Computed values

| crystal | symmetry | functional | bulk modulus K [GPa] |
|---|---|---|---|
| Mg5Pd6Au | Immm | r²SCAN | 116 |
| orthorhombic Co2RhAl8 | Immm, orthorhombic | r²SCAN | 144 |
| Sn4OF6 | P212121 | r²SCAN | 13 |
| monoclinic C8H6O5Pb | P21/c, monoclinic | r2SCAN+rVV10 | 31 |